Computed values

Calculations on a (010)-oriented surface of CuMgInTe3 (Cm) with r²SCAN+rVV10 yield a VBM depth below vacuum of 5.07 eV.